Calculated properties

compound	space group	case	method	remark	magnetic moment [μB/atom]
Mn6Co5Ni	Immm	-	BEEF-vdW	-	2.11
TiZn₂ Laves phase	-	-	PBEsol	-	0.38
intermetallic VPt₃	-	(001) film, ~9 Å thick ({0001} of the parent hexagonal lattice)	r2SCAN	doubtful	0.10
HfCoPt2	I4/mmm	(100) surface, 5.8 Å film	HSE06	-	0.33
CdCoOS	-	(100) film, about 11 Å thick (on the ordered crystal's own axes)	r2SCAN	-	0.59
intermetallic MnPt₂Ni₉	P-3m1, trigonal	(0001) slab, t_film = 18.6 Å	PBEsol	-	0.83
intermetallic Gd₃ScCu₁₆Ga₄	P-43m, cubic	-	PBEsol	-	0.88
intermetallic RhNi₃	I4/mmm, tetragonal	(100) slab, t_film = 3.5 Å	HSE06	doubtful: the cells may be in different spin or electronic states, so their differences needn't come from the stated change	1.01
intermetallic TiAu₂Al	P4/mmm, tetragonal	(110) slab, t_film = 6.5 Å	PBEsol	-	0.05
Hf2Zr2VN5	C2/m	(100) surface, 13.7 Å film	HISS	-	0.19
cobalt silicide (Co₁₁Si₅)	Pm-3m, cubic	-	LDA	-	0.62
magnesium manganese selenide (MgMnSe₂)	P-4m2, tetragonal	-	r2SCAN	-	1.25